Simulation summary

Within r²SCAN+rVV10, a Ga atom occupying a Bi lattice site in paraguanajuatite (dibismuth triselenide) is found to have a minimum Ga–Se interatomic distance in charge state 0 of 2.45 Å and an off-centre displacement of the Ga atom at charge 0 of 0.55 Å.